Within LAK on r2SCAN geometries, an In atom (neighbours O at 2.07, 2.12 and 2.16 Å; H at 1.97 Å; nearest metal Ga at 2.99 Å; 1.79 Å from the defect) at an O vacancy with one H 2.3 Å away (charge 0; as H on metal; the missing O was bonded to 2 In and 1 Ga; the metals nearest to the vacant site are Ga at 1.7 Å, In at 1.8 Å, In at 2.5 Å, Ga at 2.9 Å and Zn at 3.1 Å) in a-In–Ga–Zn–O with cation ratio In:Ga:Zn = 2:3:1 (remark: a learned potential made the glass; this form is never the stable one in HSE06) is found to have a s contribution to the local spin moment in the PAW sphere of 0.043 electrons, a p component of the local spin magnetization in the PAW sphere of 0.040 electrons and a l = 2 spin population in the atom's PAW augmentation sphere of 0.011 electrons.

Within HSE, an intact Si–O bond near the interface between HfSiO₄ and Si(001) (0.1 Å into the Si from interface 1, the upper (001) face of Si against HfSiO4, total charge 0, reaction: among the atoms of Si-O + H2O, a step that breaks O-H and forms Si-O and O-H) (remark: one path at one site in one model; a more direct path may be much lower; not checked against measurements) is found to have an activation barrier in the forward direction of 1.64 eV and an activation energy of the reverse reaction of 0.49 eV.

solid Mn(C2H12B2N)2 (C2H12B2N has SMILES [BH3-][N+]([BH3-])(C)C) (4 formula units per primitive cell of the I-42d molecular crystal) was studied in rev-vdW-DF2 (remark: this method missed its lab check on differences between like compounds), where its ΔE_ZPE (gas minus crystal) equals -2.2 kJ/mol.

Within r2SCAN on r2SCAN+rVV10 geometries, 2H-MoS2 (P63/mmc) with Te on 2.08% of the S sites (7.7×10²⁰ cm⁻³) (bulk layered crystal, periodic array of neutral dopants, at the undoped r2SCAN+rVV10 lattice, no spin-orbit coupling) (remark: not checked against measurements) is found to have a folding-corrected conduction band slope dE/dk relative to the undoped band's, at the energy one electron per dopant would fill up to of 1.07, a fraction of spectral weight remaining in the unfolded conduction band at the one-electron-per-dopant filling level of 92 %, a projection of the conduction band onto Te atoms at the Fermi energy for one electron per dopant atom of 1.0 % and a pre-doping CB weight on the replaced atom at EF for 1 e⁻ per dopant of 0.6 %.

The bound S–vacancy pair, with the vacancy on the Ni site, in Ni₃Al (Pm-3m) (S coordinated by 8 Ni and 4 Al) was studied in r²SCAN (remark: not checked against measurements; run without spin, though r2SCAN would give the crystal moments), where its ZPE-uncorrected E_bind(S_i–vacancy) with attraction taken as positive equals 2.62 eV and its interstitial S–vacancy binding energy including zero-point energy (positive = attractive) equals 2.68 eV.

A Taᵢ center in Mo₃Si (Pm-3n) was studied in RPBE on r2SCAN geometries (remark: not checked against measurements; it pushes an atom of Mo off its site), where its E_sol(Ta) vs. bulk Ta equals 6.65 eV.

an O vacancy near the interface of orthorhombic Hf0.5Zr0.5O2(100) on amorphous Al2O3 (3.4 Å into the amorphous Al2O3 from interface 1, at a site bonded to 3 Al) was studied in HSE (remark: one site in one model; a metastable level; this method missed its lab check; includes rebonding), where its ε_vert(+1 → 0) − E_VBM(orthorhombic Hf₀.₅Zr₀.₅O₂) equals 5.60 eV, its reorganization energy in the final charge state, q = +1 → 0 equals 1.68 eV, its ε_vert(0 → +1) − E_VBM(orthorhombic Hf₀.₅Zr₀.₅O₂) equals 1.82 eV, its reorganization energy in the final charge state, q = 0 → +1 equals 2.10 eV and its ΔQ (+1/0) equals 4.2 amu^½ Å.

Within optB88-vdW//rev-vdW-DF2, N(CH₃)₂-precovered Mo(110) (4.5 N(CH₃)₂ per nm²) with adsorbed SiH(CH₃)₃ (1.12 nm² of surface per periodic cell) (remark: the same calculation in rev-vdW-DF2 missed its lab check on clean surfaces) is found to have an energy of adsorption (negative = exothermic) of -0.49 eV.